Simulation summary

- monoclinic HfO₂ [P2₁/c], Si_Hf-V_O complex, charge -1, spin 1/2, on the O site with 3 Hf at a mean 2.08 Å, about C1 symmetry, nucleus: Hf with 6 O at 2.02 to 2.20 Å, 3.42 Å from the atom with the most spin: DD-PBE0 on HSE06 geometries (remark: the isotropic part lacks core polarization) isotropic hyperfine coupling constant of ¹⁷⁷Hf 30.1 MHz, ¹⁷⁷Hf anisotropic hyperfine parameter b (A∥ = a + 2b) 2.37 MHz
- monoclinic HfZrO₄ [Pc], Al_Hf-V_O complex, polar orthorhombic phase, Hf and Zr in alternate (001) planes, charge +2, spin 1/2, on the O site with 2 Hf and 2 Zr at a mean 2.19 Å, about C1 symmetry, nucleus: Hf with 7 O at 2.04 to 2.50 Å, 2.5 Å from the atom with the most spin: PBEsol on HSE06 geometries (remark: the isotropic part lacks core polarization) isotropic hyperfine coupling constant of ¹⁷⁷Hf -7.60 MHz, ¹⁷⁷Hf anisotropic hyperfine parameter b (A∥ = a + 2b) 0.34 MHz